[LDA] ordered Sc0.2Ga0.4Al0.4N in R3m, no. 160, at 10 GPa: effective mass of electrons = 1.46 m_e
[CHGNet 0.3.0 (machine-learned potential)] barium monoferrite (BaFe2S4) in I4/m, no. 87, -1% uniaxial strain along [100]: volume = 21 Å^3/atom
[MACE-MPA-0 (machine-learned potential)] Y3TaO7 in C2221, -3% biaxial strain in the (001) plane: E(ε) − E(0) = 17.66 meV per atom, direction-averaged in-plane stress σ_ip (positive for tension) = -6.679 GPa
[PBE] AlAu3GeLa in P2/m, no. 10: theoretical density = 11.11 g/cc, average nearest-neighbor distance = 2.802 angstrom, cell parameter a = 5.495 angstrom, lattice constant b = 4.537 angstrom, length of lattice vector c = 5.539 angstrom, conventional unit cell angle β = 116.1 °
[r2SCAN] Ge3Ta4 in R3m, no. 160: density of states within about 0.2 eV of the Fermi energy = 0.738 states/eV per atom
[PET-OMat-S (machine-learned potential)] CoFe2Ni in P2/m, no. 10: G_Hill = 63.62 GPa, Young's modulus E in the Hill approximation = 170.8 GPa, Poisson's ratio from the Hill-averaged bulk and shear moduli = 0.343, longitudinal wave velocity of the polycrystalline aggregate = 5.628 km s⁻¹, polycrystalline transverse sound velocity = 2.753 km s⁻¹, elastic-constant Debye temperature T_D = 409.8 K
[SevenNet-0 (machine-learned potential)] MnO6SnTi2 in R3, no. 146, +1% biaxial strain in the (0001) plane: volume = 12 Å^3/atom
[PBEsol] HfMoNi in Imma, no. 74, -0.5% biaxial strain in the (001) plane: first-shell Mo bond distance (max.) = 2.572 angstrom, strain perpendicular to the (001) plane = 0.570 %